DFT results

| compound | symmetry | case | method | minimum optical phonon frequency ω_min at the Γ point (imaginary modes negative) [1/cm] |
|---|---|---|---|---|
| SnZnSeTe | I-4m2 | - | MACE-MPA-0 (machine-learned potential) | -90.65 |
| WIrCu | I4mm | - | PET-OMat-S (machine-learned potential) | 139.7 |
| Zn4PbS2Te3 | Cm | - | PET-OMAD-S (machine-learned potential) | 22.70 |
| Ir3V3Ge2Si | P-62m | - | PET-OMat-S (machine-learned potential) | 61.34 |
| CClN | I4mm | - | rVV10 | 130.1 |
| Ga2Cu2Ca2Ba | R-3m | - | PET-OMat-S (machine-learned potential) | 49.16 |
| C6H2Cl2O4 | P21/c | 6 GPa | r2SCAN+D3(BJ) | 90.03 |
| TaZrSr2O6 | Fm-3m | - | HSE06 | -122.2 |
| HfNbCSn | P-3m1 | - | PET-OMAD-S (machine-learned potential) | 58.80 |
| In2AsB2P5 | I-4m2 | - | PBEsol | -43.12 |
| Y3Ni2Hg3 | P-62m | - | MACE-MPA-0 (machine-learned potential) | 55.46 |
| K2PbCd2Te4 | C2/m | - | MACE-MPA-0+D3(BJ) (machine-learned potential) | 27.96 |
| RuPtCuAl3 | Pmm2 | - | PET-OMat-S (machine-learned potential) | -95.07 |
| Se2F | C2/m | - | SevenNet-l3i5+D3(BJ) (machine-learned potential) | 28.52 |
| Sn2GeC | I-42d | - | SevenNet-0 (machine-learned potential) | 60.29 |
| Ti3TaC2Ge2 | Pmm2 | - | PET-OMat-S (machine-learned potential) | 79.13 |